DFT results

Crystal & Symmetry & System & Method & Remark & Result \\
\hline
In$_{5}$P$_{4}$As & Cm, #8 & V$_\text{P}^{0}$ (site 4 of 4), 30 atoms per supercell & DFT-LDA & doubtful & net spin magnetic moment per cell 0.001 Bohr magnetons; highest spin moment of any atom 0.000 Bohr magnetons \\
SnSiGe$_{2}$ & P3m1, #156 & V$_\text{Ge}^{0}$ (site 2 of 6), 36 atoms per supercell & DFT-LDA & doubtful & net spin magnetic moment per cell 0.398 Bohr magnetons; highest spin moment of any atom 0.078 Bohr magnetons \\
Cs$_{2}$LiGaF$_{6}$ & P-3m1, #164 & V$_\text{F}^{0}$, 30 atoms per supercell & PBEsol+D3(BJ) & - & net spin magnetic moment per cell 1 Bohr magnetons; highest spin moment of any atom 0.474 Bohr magnetons \\
Ga$_{2}$Al$_{2}$Se$_{3}$S & P3m1, #156 & Cl$_\text{S}$ (site 1 of 2), 12.5% Cl doping & PBE+D3(BJ) & doubtful: the moment doesn't fit the electron count, so bands are partly filled on this k-mesh & net spin magnetic moment per cell 0.778 Bohr magnetons; highest spin moment of any atom 0.040 Bohr magnetons \\
VSn$_{4}$S$_{5}$Se$_{5}$ & Cm, #8 & Cl$_\text{S}$ (site 5 of 5), 20% Cl doping & r2SCAN meta-GGA & - & net spin magnetic moment per cell 1.997 Bohr magnetons; highest spin moment of any atom 1.769 Bohr magnetons \\
Cd2Ta2O7 & Fd-3m & neutral Ta vacancy, 44-atom cell & DFT (PBEsol) & doubtful & net spin magnetic moment per cell 3.04 Bohr magnetons \\
NaLiTa$_{2}$O$_{6}$ & R3, #146 & W$_\text{Ta}$ (site 2 of 2), sublattice concentration 1/8 & optB86b-vdW & doubtful & net spin magnetic moment per cell 0.332 Bohr magnetons; highest spin moment of any atom 0.183 Bohr magnetons \\
ScCl$_{3}$ & R-3, #148 & Zr$_\text{Sc}$, 25% Zr doping & r2SCAN+D3(BJ) & - & net spin magnetic moment per cell 1 Bohr magnetons; highest spin moment of any atom 0.497 Bohr magnetons \\
YSc$_{2}$InN$_{4}$ & P2/m, #10 & V$_\text{In}^{0}$, 32 atoms per supercell & DFT (PBEsol) & doubtful & net spin magnetic moment per cell 0.301 Bohr magnetons; highest spin moment of any atom 0.044 Bohr magnetons \\
InGaSe$_{2}$ & - & Pb$_\text{Ga}$ in a sheet, sublattice concentration 1/9 & DFT (PBEsol) & doubtful: the moment doesn't fit the electron count, so bands are partly filled on this k-mesh & net spin magnetic moment per cell 0.500 Bohr magnetons; highest spin moment of any atom 0.049 Bohr magnetons \\
ScGaAl$_{2}$N$_{4}$ & P3m1, #156 & V$_\text{N}^{0}$ (next to 3 Ga and 1 Sc), 32 atoms per supercell & DFT-LDA & doubtful & net spin magnetic moment per cell 0.100 Bohr magnetons; highest spin moment of any atom 0.024 Bohr magnetons \\
AlBN$_{2}$ & P3m1, #156 & Si$_\text{Al}$ (site 1 of 2), 1 in every 8, with -2% equibiaxial strain parallel to (0001) in the ordered crystal's frame & HSE06 hybrid DFT & doubtful & net spin magnetic moment per cell 0.500 Bohr magnetons; highest spin moment of any atom 0.026 Bohr magnetons \\
Mg2ZnO3 & P-3m1 & Au substituting for Zn, 1 in 4 & rSCAN & - & net spin magnetic moment per cell 1 Bohr magnetons; highest spin moment of any atom 0.519 Bohr magnetons \\
CsRbSnI6 & F-43m & Al substituting for Sn, 1 in 4 & DFT-LDA & doubtful & net spin magnetic moment per cell 0.000 Bohr magnetons; highest spin moment of any atom 0.000 Bohr magnetons \\
SnSiO$_{4}$ & C222$_{1}$, #20 & Bi$_\text{Sn}$, sublattice concentration 1/4 & SCAN & - & net spin magnetic moment per cell 1 Bohr magnetons; highest spin moment of any atom 0.282 Bohr magnetons \\
Hf2S3Se & P3m1 & Nb substituting for Hf (next to 6 S), under -1.5% of biaxial strain in the (0001) plane, 1 in 8 & PBE+D3(BJ) & doubtful: the moment doesn't fit the electron count, so bands are partly filled on this k-mesh & net spin magnetic moment per cell 0.503 Bohr magnetons; highest spin moment of any atom 0.280 Bohr magnetons \\
GaSe & - & As substituting for Se in a sheet, 1 in 18 & r2SCAN meta-GGA & - & net spin magnetic moment per cell 1 Bohr magnetons; highest spin moment of any atom 0.190 Bohr magnetons \\
In$_{2}$Ga$_{3}$YN$_{6}$ & P3m1, #156 & C$_\text{N}$ (site 1 of 6), 16.7% C doping & DFT-LDA & doubtful & net spin magnetic moment per cell 0.210 Bohr magnetons; highest spin moment of any atom 0.062 Bohr magnetons \\
Pb$_{3}$BrI$_{5}$ & P3m1, #156 & Se$_\text{I}$ (site 1 of 5), sublattice concentration 1/20 & rVV10 & - & net spin magnetic moment per cell 1 Bohr magnetons; highest spin moment of any atom 0.296 Bohr magnetons \\
Ni$_{6}$GaSi & P4/mmm, #123 & Pt$_\text{Ni}$ (next to 8 Ni and 4 Si), 8.33% Pt doping & DFT (PBEsol) & - & net spin magnetic moment per cell 1.214 Bohr magnetons; highest spin moment of any atom 0.119 Bohr magnetons \\
KSnAs & P6$_{3}$mc, #186 & Ga$_\text{Sn}$, sublattice concentration 1/8 & DFT (PBEsol) & doubtful & net spin magnetic moment per cell 0.114 Bohr magnetons; highest spin moment of any atom 0.020 Bohr magnetons \\
GaSBr & - & As$_\text{S}$ in a sheet, 12.5% As doping & TPSS & doubtful & net spin magnetic moment per cell 0.111 Bohr magnetons; highest spin moment of any atom 0.021 Bohr magnetons \\
HfZr3O8 & P-42m & Nb substituting for Zr (site 1 of 2), 1 in 6 & vdW-DF-cx & - & net spin magnetic moment per cell 1 Bohr magnetons; highest spin moment of any atom 0.749 Bohr magnetons \\
GeSi$_{3}$O$_{8}$ & C2, #5 & V$_\text{Si}^{0}$ (site 1 of 2), 24 atoms per supercell & PBE+D3(BJ) & - & net spin magnetic moment per cell 4 Bohr magnetons; highest spin moment of any atom 0.559 Bohr magnetons \\
La$_{4}$Ti$_{3}$O$_{12}$ & R-3, #148 & H$_\text{i}^{0}$, 38 atoms per supercell & r2SCAN meta-GGA & doubtful: the moment doesn't fit the electron count, so bands are partly filled on this k-mesh & net spin magnetic moment per cell 0.502 Bohr magnetons; highest spin moment of any atom 0.195 Bohr magnetons \\
SnSi$_{4}$C$_{5}$ & P3m1, #156 & C$_\text{i}^{0}$, 30 atoms per supercell & SCAN & - & net spin magnetic moment per cell 2 Bohr magnetons; highest spin moment of any atom 0.388 Bohr magnetons \\
PbBr$_{2}$ & P3m1, #156 & Br$_\text{Pb}^{0}$ (site 2 of 3), 36 atoms per supercell & rVV10 & - & net spin magnetic moment per cell 0.952 Bohr magnetons; highest spin moment of any atom 0.214 Bohr magnetons \\
6H-perovskite LiBa$_{3}$Ru$_{2}$O$_{9}$ & - & Pt$_\text{Ru}$, sublattice concentration 1/4 & revPBE & not the ground state & net spin magnetic moment per cell 5.978 Bohr magnetons; highest spin moment of any atom 1.357 Bohr magnetons \\
Al$_{5}$InP$_{3}$As$_{3}$ & Cm, #8 & Si$_\text{As}$ (site 2 of 2), 11.1% Si doping & DFT-LDA & doubtful & net spin magnetic moment per cell 0.138 Bohr magnetons; highest spin moment of any atom 0.041 Bohr magnetons \\
CuPt-ordered InGaP$_{2}$ & R3m, #160 & Ti$_\text{In}$, sublattice concentration 1/7 & DFT (PBEsol) & - & net spin magnetic moment per cell 0.926 Bohr magnetons; highest spin moment of any atom 0.627 Bohr magnetons \\
Sr$_{2}$Ta$_{2}$O$_{7}$ & Fd-3m, #227 & V$_\text{O}^{0}$ (next to 4 Sr), 44 atoms per supercell & DFT (PBEsol) & doubtful: the moment doesn't fit the electron count, so bands are partly filled on this k-mesh & net spin magnetic moment per cell 1.778 Bohr magnetons; highest spin moment of any atom 0.099 Bohr magnetons \\
zinc-blende TiC & - & Ti$_\text{i}^{0}$, 54 atoms per supercell & r2SCAN meta-GGA & doubtful & net spin magnetic moment per cell 3.999 Bohr magnetons \\